Simulation summary

formula  case  theory  remark  core-level Si 2p3/2 binding-energy shift (relative to Si bonded to 3 Cl and Si in gaseous Si2Cl6) [eV]
pristine (001) facet of m-HfO$_2$  Si atom (bonded to 3 Cl and Si, and to 2 O of the surface) of intact adsorbed Si2Cl6, adsorption density 0.95 nm⁻²  HSE06 ΔSCF on r2SCAN+rVV10 geometries  not checked against measurements; the surface is metastable, as it has a lower form; at best metastable, as a reacted form is lower  -1.44
(0001)-oriented crystalline SiO$_2$ (α-quartz) with 9.7 geminal surface hydroxyls per nm²  Si atom (in Cl5Si2; bonded to 3 Cl and Si) of the adsorbed product of the step O-H* + Si2Cl6 → O-Si(SiCl3)Cl2* + HCl (SiCl3 = trichlorosilyl), adsorption density 0.70 nm⁻²  HSE06 ΔSCF on r2SCAN+rVV10 geometries  not checked against measurements; the product may have lower forms  -0.55